| Crystal | Method | Remark | Decadic logarithm of the sheet penetration rate (s⁻¹ per opening, from free gas at 1 bar, 25 °C) | log10(A/s⁻¹) for barrier crossing through the sheet, per pore, from the gas at 1 bar and 25 °C | Decadic logarithm of the sheet penetration rate (s⁻¹ per opening, from free gas at 1 bar, 400 °C) | log10(A/s⁻¹) for barrier crossing through the sheet, per pore, from the gas at 1 bar and 400 °C |
|---|---|---|---|---|---|---|
| one CH4 molecule on free-standing monolayer h-BN with a six-atom hole (one ring) whose 6 rim atoms each carry one H | transition-state theory on r²SCAN+rVV10 | not checked against measurements; rough, by a factor of ten or more; no tunnelling | -29.6 | 3.2 | -10.3 | 4.3 |
| one N2 molecule on free-standing graphene with a divacancy whose 4 rim atoms are replaced by O | transition-state theory on r²SCAN+rVV10 | not checked against measurements; rough, by a factor of ten or more; no tunnelling | -75.3 | 3.2 | -30.9 | 3.9 |